Computed values

amorphous In-Ga oxide (In:Ga = 1:1), O atom (bonded to 1 In and 3 Ga; to 1 In and 2 Ga without the defect; 2.33 Å from the defect) at interstitial H (charge -1; as H on metal; nearest metals Ga at 1.5 Å, Ga at 1.7 Å, Ga at 2.9 Å, In at 3.0 Å and In at 3.3 Å); r2SCAN (remark: not checked against measurements; a learned potential made the glass; usually not the lowest form at this charge; without the cell's charged background, about 0.2 eV higher per unit of positive charge; with the core hole its sign may differ); O 1s binding energy shift without final-state effects, relative to the O average in the defect-free film: -0.52 eV; O 1s binding energy shift in the initial-state approximation, relative to the same atom without the defect: -0.04 eV
polar orthorhombic (Pca21) Hf0.5Zr0.5O2 with Mg on 6.25% of the cation sites and Ta on 12.5% of the cation sites, stress-free, one quasi-random Hf13Zr13Ta4Mg2O64 cell, uniform polarization reversal with the polar and spacer layers swapping roles; r²SCAN+rVV10 (remark: not checked against measurements; another path to the same state is lower); energy barrier to polarisation reversal, ΔEb: 67.8 meV per formula unit
ZrO2(-111) (monoclinic, clean surface), surface Zr atom (bonded to 6 O, and to F of the adsorbate; 1.1 Å below the adsorbate-free surface's top heavy atom; one of 3 alike) beside intact adsorbed WF6, areal coverage of 0.75 per square nanometer; r²SCAN ΔSCF on r²SCAN+rVV10 geometries (remark: its lab check passed, but had no case like this; its calibration, in a metal, may not carry over; at best metastable, as a reacted form is lower; less sure for a transition metal in a compound); BE(Zr 3d5/2) relative to E_vac of the surface prior to adsorption (single-line experimental calibration): 186.95 eV
CoCp(CO)2 adsorbed on Co/Si-terminated CoSi(100) precovered with 15.4 H per nm², slab area 1.56 × 10⁻¹⁴ cm² per cell; rev-vdW-DF2; Bader net charge Q_ads: -0.14 e; work function change upon adsorption, ΔΦ: -0.48 eV; highest harmonic wavenumber of the adsorbate: 3156 cm-1
hafnon (HfSiO4), Y–H complex (Y(Hf)–H(i)), charge +1, spin 1/2, about C1 symmetry, nucleus: Si with 4 O at 1.60 to 1.68 Å, 1.68 Å from the atom with the most spin; DD-PBE0 on HSE06 geometries; site spin magnetisation (Voronoi-cell integration): -0.009 electrons
a single Zn adatom on bare TiC(100); rev-vdW-DF2 (remark: the same calculation in r2SCAN+rVV10 missed its lab check on metal adatoms); adatom adsorption energy E_ads (gas-phase atom as zero, negative if bound): -0.345 eV
O-vacancy complex with 2 N in place of 2 neighboring O, near the interface between amorphous Al2O3 and the amorphous In3GaZn2O8 beneath it, 0.4 Å deep in a-In3GaZn2O8, measured from interface 1; HSE06 (remark: one site in one model; involves a charge at which two N have bonded as N2 or its anion); net spin magnetic moment in charge state +5: 1 μ_B; Hirshfeld spin moment of the N atom carrying the most spin, charge state +5: 0.58 μ_B
beta-Si3N4 (0001) (clean surface), C atom (bonded to H and 2 C, and to Si of the surface) of intact adsorbed HfCp(NMe2)3, areal coverage of 0.67 per square nanometer; r²SCAN ΔSCF on r²SCAN+rVV10 geometries (remark: not checked against measurements; the surface is metastable, as it has a lower form; partly dissociated, with a bond stretched by over 18%; at best metastable, as a reacted form is lower); C 1s binding energy shift relative to C bonded to H, 2 C and Hf in gas-phase HfCp(NMe2)3: 0.01 eV; initial-state part of the C 1s shift (relative to C bonded to H, 2 C and Hf in gaseous HfCp(NMe2)3): 0.97 eV; ΔBE_fs(C 1s) relative to C bonded to H, 2 C and Hf in gas-phase HfCp(NMe2)3: -0.96 eV
a Ga vacancy near the interface of SiO2 on GaN(1-100), 6.3 Å into the GaN from interface 1, at a site bonded to 4 N; HSE06 (remark: one site in one model; the defect moves or rebonds away from this site; this method missed its lab check); Fermi level position above the GaN VBM where the stable charge state changes between +4 and +3: 0.00 eV; distance below the GaN CBM of the Fermi level at which charge states +4 and +3 have equal formation energy: 3.21 eV; +4/+3 CTL referenced to the VBM of amorphous SiO2: 0.89 eV; separation between the amorphous SiO2 conduction-band edge and the +4/+3 trap level, EC − Et: 6.58 eV; Fermi level position above the GaN VBM where the stable charge state changes between +3 and 0: 0.86 eV; distance below the GaN CBM of the Fermi level at which charge states +3 and 0 have equal formation energy: 2.35 eV
metal-insulator-metal stack of monoclinic (010) HfO2 with (001) TiN electrodes and an additional oxygen dose of 3.7 × 10¹⁴ atoms/cm², Ti vacancy (4.2 Å into the electrode from the electrode's outer plane; nearest its centre are N at 2.2 Å, N at 2.2 Å and N at 2.2 Å) in a stack; PBEsol on r²SCAN geometries (remark: atoms' shifts narrowly missed their lab check; one small model of the interface); defect-induced N 1s core-level binding energy shift (initial-state approximation, mean of 5 atoms at 2.2 Å from the defect centre, lower-valued of 2 groups there): -0.51 eV; defect-induced ΔEB(N 1s) (initial state, one atom 2.2 Å from the defect center, higher of 2 distinct values there): -0.40 eV; mean initial-state Ti 2p core-electron binding energy shift (ΔCEBE) induced by the defect on 2 atoms lying 2.8 Å from its centre: 0.08 eV; defect-induced Ti 2p core-level binding energy shift (initial-state approximation, mean of 4 atoms at 2.9 Å from the defect centre, lower-valued of 2 groups there): -0.02 eV; defect-induced initial-state Ti 2p binding-energy shift averaged over 4 atoms 2.9 Å from the defect center (higher-valued of 2 site types at that distance): 0.03 eV; defect-induced initial-state Ti 2p CLS of a single atom at 3.0 Å from the centre of the defect: 0.04 eV
bimolecular gas-phase exchange TiHBr3 + SiH4 → TiH2Br2 + SiH3Br; ωB97M-V//ωB97X-D3(BJ); Eckart tunneling coefficient of the highest-lying transition state at 100 °C: 1; Eckart tunneling coefficient of the highest-lying transition state at 200 °C: 1; Eckart tunneling coefficient of the highest-lying transition state at 300 °C: 1; Eckart tunneling coefficient of the highest-lying transition state at 400 °C: 1
aqueous HF/H3O⁺ etching of the Si-N bond of Si(NH2)2-NH within the Si(NH2)2NH(SiH2NH)3 ring (cluster representing silicon nitride), 3 more waters included explicitly, 1 mol dm⁻³ etchant with its components already associated, proceeds associatively; ωB97M-V/SMD//B3LYP-D4 (remark: this method missed its lab check; the change with temperature is unreliable; another path, with a much lower barrier, may be taken instead; ωB97M-V's Si-N barriers are far below those from measured etch rates); ΔG‡ at 80 °C (maximum rise in G from the reactants or any prior minimum): 43.2 kJ/mol; decadic logarithm of the Eyring–Polanyi rate per bond in s⁻¹ at 80 °C with the pre-formed etchant complex at 1 mol dm⁻³: 6.5
fluorinated MgO(111), with 13.1 F per nm², reaction Mg(CH3)* + F* + CH4(g) → Mg(CH3)2* + HF(g) at a top Mg atom (originally bonded to 3 O and 3 F), 1.22 nm² cell; ωB97M-V//r²SCAN+rVV10 (remark: not checked against measurements); reaction energy for uptake of the ligand: 3.20 eV
a-Ga-Zn-O (cation ratio Ga:Zn = 2:1), Ga atom (bonded to 5 O at 1.87 to 2.16 Å), non-defective cell, melt-quench realization 8; LAK on r²SCAN geometries (remark: such values missed their lab check; a learned potential made the glass); C_Q(⁷¹Ga): -3.4 MHz
alpha-quartz SiO2 (P3221), Ga on Si's site next to interstitial K, charge 0, atom: O with 1 Si at 1.59 Å, 1 Ga at 1.85 Å and 1 K at 2.38 Å, 1.8 Å from the defect; r²SCAN ΔSCF (remark: such values missed their lab check); O 1s BE shift vs. pristine crystal: -1.29 eV; O 1s BE shift due to initial-state effects, relative to the perfect lattice: -0.87 eV; screening contribution to the O 1s binding-energy shift with respect to the pristine crystal: -0.42 eV
wurtzite GaN, Li–vacancy complex (Li(Ga)–Vac(N)), charge -1, atom: Ga with 3 N at 1.96 to 1.97 Å, 1.9 Å from the defect; HSE06 ΔSCF on r²SCAN geometries (remark: such values missed their lab check, which had only other elements); Ga 2p BE shift vs. pristine crystal: -0.10 eV
InN (P63mc, No. 186), wurtzite-type crystal structure; r2SCAN; Bader charge of In on the site beside 4 N: 1.54 e; Bader charge of N on the site beside 4 In: -1.54 e
HfZrO4 (Pc, No. 7), C–F complex (C(O)–F(O)), polar orthorhombic phase, Hf and Zr in alternate (001) planes, charge 0, spin 1/2, on the O site with 1 Hf and 2 Zr at a mean 2.11 Å and the O site with 2 Hf and 2 Zr at a mean 2.19 Å, about C1 symmetry, nucleus: F with 2 Zr at 2.20 to 2.28 Å, 1 Hf at 2.26 Å and 1 O at 2.44 Å, part of the defect, 2.82 Å from the atom with the most spin; DD-PBE0 on HSE06 geometries (remark: this charge is never the stable one); isotropic ¹⁹F hyperfine coupling constant: -4.48 MHz; anisotropic hf coupling A_aniso of ¹⁹F (A∥ = A_iso + 2A_aniso): 2.57 MHz; site spin magnetisation (Voronoi-cell integration): 0.001 electrons
AlN (wurtzite), Mg content 16.7% and Sn content 16.7% of cation sites, zero stress, one Al32Mg8Sn8N48 SQS supercell, coherent switching path through the planar layered-hexagonal structure; LDA (remark: the same calculation in r2SCAN+rVV10 missed its lab check; real films switch at far lower fields); forward intrinsic coercive field (maximum-slope estimate from the switching path): 24.6 MV/cm; intrinsic Ec from the steepest slope of the path (backward): 23.5 MV/cm
inward migration of chlorine at the Al/Ru-terminated (110) surface of RuAl, 1.3 Cl per nm², inward diffusion, most stable site on the surface to most stable site at 2.15–4.3 Å depth; BEEF-vdW on rescaled rev-vdW-DF2 geometries (remark: not checked against measurements; the saddle leads to a state with a displaced host atom); overall activation barrier Ea (not ZPE-corrected): 6.88 eV
a-In-Ga-O (cation ratio In:Ga = 1:2), O atom (neighbours Ga at 1.80 Å (which has 4 O), In at 2.02 Å (6 O), In at 2.22 Å (7 O)), non-defective cell, melt-quench realization 7; LAK ΔSCF on r²SCAN geometries (remark: not checked against measurements; a learned potential made the glass); O 1s core-level binding energy shift relative to the O average in the defect-free film: -0.73 eV
substitutional Sc atom in the top layer of Ir(100); RPBE on rescaled rev-vdW-DF2 geometries (remark: the same calculation in rev-vdW-DF2 missed its lab check on pure metals; the real surface reconstructs, unlike this one); reaction energy ΔE for host + Sc(s) → Sc-substituted host + Ir(s): -2.76 eV; segregation energy E_seg with respect to the same type of site at a depth of 3.8 Å (negative if this site is favoured): -0.98 eV
amorphous oxide with a metal composition of In:Ga:Zn = 2:1:1, O atom (bonded to 4 In; 3.34 Å from the defect) at an O vacancy holding one H (charge -1; as H on metal; the missing O was bonded to 1 In, 1 Ga and 1 Zn; nearest metals Zn at 1.5 Å, Ga at 1.8 Å, In at 2.0 Å, Ga at 2.7 Å and Zn at 3.5 Å); r2SCAN (remark: such values missed their lab check; a learned potential made the glass; the structure isn't a minimum in HSE06; it may ionize in a larger cell; metals trap two of the electrons, and in HSE06 such forms are almost never as stable as charge +1); oxygen-17 quadrupolar coupling C_Q: -1.06 MHz; asymmetry ηQ of the quadrupole coupling tensor: 0.29
TaB2 (P6/mmm, No. 191), Ru-for-B substitution (Ru(B)); optB86b-vdW on r²SCAN geometries (remark: not checked against measurements); Ru impurity formation energy, referenced to bulk Ru and bulk B: 2.26 eV